monoclinic Pt2Ni3Cu intermetallic [P2/m] / GGA-PBEsol / DOS within ~0.2 eV of E_F 1.623 states/eV per atom